DFT results

| formula | system | theory | remark | thermochemical threshold energy at 0 K [eV] |
|---|---|---|---|---|
| gas-phase dissociative electron attachment e⁻ + MoCl(OMe) → MoCl + OCH3⁻ | - | r²SCAN-D4//ωB97X-D3(BJ) | not checked against measurements | 2.07 |
| dissociative electron ionisation of an isolated Hf(GeH$_3$)Cl$_3$ molecule into Hf(GeH$_3$)Cl$_2$⁺, atomic chlorine and 2 outgoing electrons | - | B2GP-PLYP-D3(BJ)//ωB97X-D3(BJ) | not checked against measurements | 12.77 |
| gas-phase dissociative ionization e⁻ + SiMe3(iBu) → SiMe3 + iBu⁺ (rearranged) + 2 e⁻ | - | r²SCAN-D4//ωB97X-D3(BJ) | not checked against measurements | 9.90 |
| reaction Sn(O$_2$CH)(g) + e⁻ → Sn⁻(g) + O$_2$CH(g) | - | B2GP-PLYP-D3(BJ)//ωB97X-D3(BJ) | not checked against measurements | 3.15 |
| dissociative attachment process e + GeCl$_2$(NH$_2$) → Cl + GeCl(NH$_2$)⁻ in the gas phase | - | CCSD(T)//ωB97X-D3(BJ) | not checked against measurements | 1.35 |
| gas-phase dissociative electron attachment e⁻ + Zn(allyl)2 → Zn(allyl) + allyl⁻ | - | PBE0-D3(BJ)//ωB97X-D3(BJ) | not checked against measurements | 1.79 |
| the gas-phase dissociative ionization e⁻ + SH(OMe) → S(OMe) + H⁺ + 2 e⁻ | - | CCSD(T)//ωB97X-D3(BJ) | not checked against measurements | 16.86 |
| the gas-phase dissociative ionization e⁻ + Si(SiCl3)Cl2 → Si(SiCl3)Cl⁺ + Cl + 2 e⁻ | - | ωB97M-V//ωB97X-D3(BJ) | not checked against measurements | 11.83 |
| the gas-phase dissociative electron attachment e⁻ + SiCl3(acac) → SiCl3⁻ + acac | acac: acetylacetonato | B2GP-PLYP-D3(BJ)//ωB97X-D3(BJ) | not checked against measurements | 1.37 |
| dissociative electron ionisation of an isolated SnH$_3$F molecule into SnH$_2$F⁺, atomic hydrogen and 2 outgoing electrons | - | PBE0-D3(BJ)//ωB97X-D3(BJ) | not checked against measurements | 11.14 |
| gas-phase dissociative electron attachment e⁻ + MeN=CH2 → CH2NCH2⁻ + H | parent molecule: N-methylmethanimine | CCSD(T)//ωB97X-D3(BJ) | not checked against measurements | 3.19 |
| gas-phase ion-pair formation e⁻ + GaMe3(NH3) → GaMe3⁻ + NH3⁺ + e⁻ | - | r²SCAN-D4//ωB97X-D3(BJ) | not checked against measurements | 10.67 |
| gas-phase dissociative ionization e⁻ + Se(vinyl)2 → Se(vinyl)⁺ (rearranged) + C2H3 + 2 e⁻ | - | B2GP-PLYP-D3(BJ)//ωB97X-D3(BJ) | not checked against measurements; a ground state's spin is unsure | 11.48 |
| dissociative electron ionisation of an isolated C$_4$H$_2$ molecule into CHCCC⁺, atomic hydrogen and 2 outgoing electrons | parent molecule: butadiyne | ωB97M-V//ωB97X-D3(BJ) | unsure, as CCSD(T) disagrees | 15.43 |
| gas-phase ion-pair formation e⁻ + Te(OH)(OiPr) → Te(OiPr)⁺ + OH⁻ + e⁻ | - | ωB97M-V//ωB97X-D3(BJ) | not checked against measurements | 9.19 |
| the gas-phase dissociative electron attachment e⁻ + Pt(OAc) → Pt + OAc⁻ | - | r²SCAN-D4//ωB97X-D3(BJ) | not checked against measurements; a ground state's spin is unsure | 0.05 |
| gas-phase dissociative ionization e⁻ + HfCl4(OMe2) → HfCl4⁺ + Me2O + 2 e⁻ | - | r²SCAN-D4//ωB97X-D3(BJ) | not checked against measurements | 11.91 |
| gas-phase dissociative ionization e⁻ + MoMe(CO)3 → Mo(CO)3⁺ + CH3 + 2 e⁻ | - | ωB97M-V//ωB97X-D3(BJ) | not checked against measurements | 9.47 |
| the gas-phase dissociative ionization e⁻ + SiH2(NiPr2) → SiH2⁺ + NiPr2 + 2 e⁻ | - | ωB97M-V//ωB97X-D3(BJ) | not checked against measurements | 11.85 |
| dissociative attachment process e + OsO$_3$F$_2$ → F + OsO$_3$F⁻ in the gas phase | - | PBE0-D3(BJ)//ωB97X-D3(BJ) | not checked against measurements | -0.12 |
| gas-phase electron-impact dissociative ionization Cu(NH$_3$) + e⁻ → NH$_3$⁺ + Cu + 2e⁻ | - | CCSD(T)//ωB97X-D3(BJ) | not checked against measurements | 10.72 |
| gas-phase dissociative electron attachment e⁻ + Htriaz → (CH3)2CHNN⁻ (as loosely held pieces) + NHiPr | parent molecule: 1,3-diisopropyltriazene | B2GP-PLYP-D3(BJ)//ωB97X-D3(BJ) | not checked against measurements | 1.21 |
| dissociative electron ionisation of an isolated CH$_3$F molecule into CH$_2$F⁺, atomic hydrogen and 2 outgoing electrons | - | B2GP-PLYP-D3(BJ)//ωB97X-D3(BJ) | this method's mean absolute error is over its lab check's limit | 13.21 |
| gas-phase ion-pair formation e⁻ + MoOCl(NEtMe) → MoCl(NEtMe)⁺ (rearranged) + O⁻ + e⁻ | - | r²SCAN-D4//ωB97X-D3(BJ) | not checked against measurements; a ground state's spin is unsure | 11.75 |
| gas-phase DEA reaction FeI$_2$(CO)$_4$ + e⁻ → FeI(CO)$_4$ + I⁻ | - | PBE0-D3(BJ)//ωB97X-D3(BJ) | not checked against measurements | -1.38 |
| dissociative electron ionisation of an isolated InBr$_2$I molecule into InBr$_2$⁺, atomic iodine and 2 outgoing electrons | - | r²SCAN-D4//ωB97X-D3(BJ) | not checked against measurements | 10.45 |
| the gas-phase dissociative electron attachment e⁻ + AlMe3(NHMe2) → AlMe2(NHMe2) + CH3⁻ | - | ωB97M-V//ωB97X-D3(BJ) | not checked against measurements | 3.77 |
| gas-phase dissociative ionization e⁻ + AlCl2(hfac) → AlCl(hfac) + Cl⁺ + 2 e⁻ | hfac: hexafluoroacetylacetonato | ωB97M-V//ωB97X-D3(BJ) | not checked against measurements | 17.50 |
| gas-phase dissociative ionization e⁻ + HfCp2(OH)2 → HfCp(OH)2 + Cp⁺ + 2 e⁻ | - | PBE0-D3(BJ)//ωB97X-D3(BJ) | not checked against measurements | 11.82 |
| gas-phase dissociative electron attachment e⁻ + Hthd → thd + H⁻ | parent molecule: 2,2,6,6-tetramethyl-3,5-heptanedione (enol), thd: the neutral radical of the 2,2,6,6-tetramethyl-3,5-heptanedionato ligand | B2GP-PLYP-D3(BJ)//ωB97X-D3(BJ) | not checked against measurements | 3.65 |
| dissociative electron ionisation of an isolated MoCl$_2$Br molecule giving neutral MoCl$_2$, Br⁺ and 2 outgoing electrons | - | r²SCAN-D4//ωB97X-D3(BJ) | not checked against measurements | 15.27 |
| reaction V(NH$_2$)(g) + e⁻ → V⁻(g) + NH$_2$(g) | - | r²SCAN-D4//ωB97X-D3(BJ) | not checked against measurements | 3.05 |